Computed values

ordered In0.5Al0.5P0.25As0.75 (P3m1) was studied in HSE06 hybrid DFT, where its calculated min. direct gap equals 1.554 eV.
Within HSE12s+SOC, TeO3 (Pnma) is found to have a calculated min. direct gap of 3.470 eV.
Within r2SCAN meta-GGA, Zn2La2PSbO2 (P4mm) (uniaxially strained by +1.5% along [100]) is found to have a calculated min. direct gap of 0.236 eV.
MgSrS2O8 (P-3m1) was studied in r²SCAN+rVV10, where its calculated min. direct gap equals 6.510 eV.
SnCaCu2SSe3 (Cm) was studied in PBE0+SOC, where its calculated min. direct gap equals 2.243 eV.
Sn2AgCuSc2S6 (Cm) (uniaxially strained by +1% along [100]) was studied in CAM-B3LYP, where its calculated min. direct gap equals 4.746 eV.
Sr3MoO6 (C2/m) was studied in vdW-DF3-opt1, where its calculated min. direct gap equals 2.443 eV.
MgZn2S2Te (Imm2) (-2.4% uniaxial strain along [100], other dimensions held) was studied in HSE06 hybrid DFT, where its calculated min. direct gap equals 2.199 eV.
Within HSE06 hybrid DFT, Ca3PBr3 (Pm-3m) is found to have a calculated min. direct gap of 2.498 eV.
Within WC, ordered Mg0.5Cd0.5S (R3m) (uniaxially strained by +0.5% along [0001]) is found to have a calculated min. direct gap of 1.913 eV.
SrGeAs2O8 (C2/m) was studied in QSGW, where its calculated min. direct gap equals 7.277 eV.
Within CAM-B3LYP, Zn2MgS3 (P3m1) (constrained to the MgCd2S3 lattice) is found to have a calculated min. direct gap of 5.353 eV.